First-principles data

crystal & system & method & remark & result \\
\hline
short-circuited metal-ferroelectric-metal capacitor with (001)-oriented Pca21 Hf0.5Zr0.5O2 and RhAl(110) electrodes & 8 cation planes thick, ordered alloy, CsCl-type RhAl strained to fit the film, abrupt single-domain model, polarization counted from cubic fluorite, at the interface that the polarization points away from & r2SCAN+rVV10 & not checked against measurements & interfacial O–Al contact density (O in the film, Al in the electrode) 10.1 per nm²; length of the shortest contact between oxygen in the film and aluminum in the electrode 1.76 Å; average contact length d_avg from oxygen in the film to aluminum in the electrode 1.87 Å; interfacial O–Rh contact density (O in the film, Rh in the electrode) 7.6 per nm²; length of the shortest contact between oxygen in the film and rhodium in the electrode 2.13 Å; average contact length d_avg from oxygen in the film to rhodium in the electrode 2.24 Å \\
short-circuited metal-ferroelectric-metal capacitor with (001)-oriented Pca21 Hf0.5Zr0.5O2 and RuAl(110) electrodes & 8 cation planes thick, ordered alloy, CsCl-type RuAl strained to fit the film, abrupt single-domain model, polarization counted from cubic fluorite, at the interface that the polarization points away from & r2SCAN+rVV10 & not checked against measurements & interfacial O–Al contact density (O in the film, Al in the electrode) 7.6 per nm²; length of the shortest contact between oxygen in the film and aluminum in the electrode 1.83 Å; average contact length d_avg from oxygen in the film to aluminum in the electrode 1.86 Å; interfacial O–Ru contact density (O in the film, Ru in the electrode) 11.4 per nm²; length of the shortest contact between oxygen in the film and ruthenium in the electrode 2.14 Å; average contact length d_avg from oxygen in the film to ruthenium in the electrode 2.22 Å \\